Crystal; Symmetry; Case; Method; Remark; Result
ordered AlTa0.25Nb0.75O4; Immm; Ge_{Al} defect (site 1 of 2), 1 out of 4; mBJ; -; "net spin magnetisation per cell 1 μ_B; highest spin moment of any atom 0.455 μ_B"
zinc-blende GaN; F-43m; (110) surface, 8.0 Å film; DFT-r2SCAN; doubtful: it includes the strain energy of another functional's geometry; surface energy per unit area 1.99 J/m^2